Simulation summary

When the reaction Nb-O + HBr → Nb-Br + H-O of one molecule with one Nb-O bond in amorphous Nb2O5 (at one 2.01 Å bond picked as typical, with the attacked Nb bonded to 5 O, and the leaving O to 2 Nb at an angle of 141° to the bond) is calculated with r²SCAN+rVV10 (remark: this method missed its lab check on reaction energies; a learned potential made the glass; other bonds change too; the search is unsure in glasses with a metal; the molecule splits at another bond first; the attacked bond doesn't fully break), the Gibbs free energy of reaction at 25 °C with each gas at 1 bar is 0.43 eV, the Gibbs free energy of reaction at 400 °C with each gas at 1 bar is 1.01 eV and the Gibbs free energy of reaction at 900 °C with each gas at 1 bar is 1.74 eV.

When the reaction Si-H + NH3 → Si-NH2 + H2 of one molecule with one Si-H bond in amorphous hydrogenated silicon-rich nitride (SiN:H) with 13 atomic percent hydrogen (simulation cell Si$_{52}$N$_{56}$H$_{16}$) (at one 1.48 Å bond picked as typical, with the attacked Si bonded to H at 1.48, N at 1.75, N at 1.77 and Si at 2.41 Å, and the leaving H to 1 Si) is calculated with r²SCAN+rVV10 (remark: this method missed its lab check on reaction energies; the glass is a bond-switching model; other bonds change too), the Δ$_{r}$G at 25 °C and gas partial pressures of 1 bar each, with the by-product released as a gas is -0.34 eV, the Δ$_{r}$G at 400 °C and gas partial pressures of 1 bar each, with the by-product released as a gas is -0.18 eV and the Δ$_{r}$G at 900 °C and gas partial pressures of 1 bar each, with the by-product released as a gas is 0.00 eV.

We ran r²SCAN+rVV10 on the reaction Si-C + HCl → Si-Cl + H-C of one molecule with one Si-C bond in a-SiOC (9 at.% C, H-free, Si$_{42}$C$_{10}$O$_{64}$ supercell) (at one bond of length 1.88 Å chosen for a low saddle-point energy, nearest neighbours 2 O and 2 C for the attacked Si and 4 Si for the leaving C (at 87°, 109° and 139° relative to the bond)) (remark: this method missed its lab check on reaction energies; the glass is a bond-switching model) and found that its Gibbs free energy of reaction at 25 °C with each gas at 1 bar is 1.41 eV, its Gibbs free energy of reaction at 400 °C with each gas at 1 bar is 2.02 eV and its Gibbs free energy of reaction at 900 °C with each gas at 1 bar is 2.81 eV.

When the reaction Si-O + H2S → Si-SH + H-O of one molecule with one Si-O bond in amorphous SiO2 with one OH group to six Si (modelled as Si36O75H6) (at one 1.61 Å bond picked for a low transition state, with the attacked Si bonded to 4 O, and the leaving O to 2 Si at an angle of 140° to the bond) is calculated with r²SCAN+rVV10 (remark: this method missed its lab check on reaction energies; the glass is a bond-switching model), the Gibbs free energy of reaction at 25 °C with each gas at 1 bar is 1.23 eV, the Gibbs free energy of reaction at 400 °C with each gas at 1 bar is 1.82 eV and the Gibbs free energy of reaction at 900 °C with each gas at 1 bar is 2.56 eV.

We ran r²SCAN+rVV10 on the reaction Si-CH3 + HBr → Si-Br + CH4 of one molecule with one Si-CH3 bond in p-OSG (SiCOH) with 2 CH3 per 3 Si (cell composition Si$_{27}$C$_{18}$O$_{45}$H$_{54}$) (for one 1.84 Å Si–C bond selected for low transition-state energy, attacked Si coordinated by 3 O and 1 C, leaving C by 3 H and 1 Si, at 111°, 111° and 112° to the breaking bond) (remark: this method missed its lab check on reaction energies; the glass is a bond-switching model) and found that its Δ$_{r}$G at 25 °C and gas partial pressures of 1 bar each, with the by-product released as a gas is -0.92 eV, its Δ$_{r}$G at 400 °C and gas partial pressures of 1 bar each, with the by-product released as a gas is -0.88 eV and its Δ$_{r}$G at 900 °C and gas partial pressures of 1 bar each, with the by-product released as a gas is -0.78 eV.

We ran r²SCAN+rVV10 on the reaction B-O + HBr → B-Br + H-O of one molecule with one B-O bond in BPSG dielectric containing three boron and two phosphorus atoms per 14 silicon atoms (represented by Si$_{28}$B$_{6}$P$_{4}$O$_{75}$) (for cleavage of an individual 1.37 Å B–O bond chosen for a low-lying transition state, target B bearing 3 O, departing O shared by 1 B and 1 Si, bridging angle 118°) (remark: this method missed its lab check on reaction energies; the glass is a bond-switching model; the attacked bond doesn't fully break) and found that its Gibbs free energy of reaction at 25 °C with each gas at 1 bar is 1.02 eV, its Gibbs free energy of reaction at 400 °C with each gas at 1 bar is 1.60 eV and its Gibbs free energy of reaction at 900 °C with each gas at 1 bar is 2.34 eV.

When the reaction Si-O + H2 → Si-H + H-O of one molecule with one Si-O bond in SiO$_{2}$ (amorphous, ordinary density, from bond switching) (a single typical 1.61 Å bond between the attacked Si (bound to 4 O) and the leaving O (bound to 2 Si, bond angle 146°)) is calculated with r²SCAN+rVV10 (remark: this method missed its lab check on reaction energies; the glass is a bond-switching model), the Gibbs free energy of reaction at 25 °C with each gas at 1 bar is 2.12 eV, the Gibbs free energy of reaction at 400 °C with each gas at 1 bar is 2.59 eV and the Gibbs free energy of reaction at 900 °C with each gas at 1 bar is 3.21 eV.

When the reaction Ga-O + CH3OH → Ga-OCH3 + H-O of one molecule with one Ga-O bond in amorphous InGaZnO4 (at one 1.84 Å bond picked for a low transition state, with the attacked Ga bonded to 4 O, and the leaving O to 3 Ga at angles of 114° and 152° to the bond) is calculated with r²SCAN+rVV10 (remark: this method missed its lab check on reaction energies; a learned potential made the glass; other bonds change too; the search is unsure in glasses with a metal; the attacked bond doesn't fully break), the Gibbs free energy of reaction at 25 °C with each gas at 1 bar is 1.16 eV, the Gibbs free energy of reaction at 400 °C with each gas at 1 bar is 1.92 eV and the Gibbs free energy of reaction at 900 °C with each gas at 1 bar is 2.90 eV.

When the reaction La-O + H2 → La-H + H-O of one molecule with one La-O bond in amorphous La2Si2O7 (at one 2.36 Å bond picked for a low transition state and for a low product, with the attacked La bonded to 7 O, and the leaving O to 3 La at angles of 109° and 110° to the bond) is calculated with r²SCAN+rVV10 (remark: this method missed its lab check on reaction energies; a learned potential made the glass; other bonds change too; the search is unsure in glasses with a metal; the attacked bond doesn't fully break), the Gibbs free energy of reaction at 25 °C with each gas at 1 bar is 0.22 eV, the Gibbs free energy of reaction at 400 °C with each gas at 1 bar is 0.68 eV and the Gibbs free energy of reaction at 900 °C with each gas at 1 bar is 1.28 eV.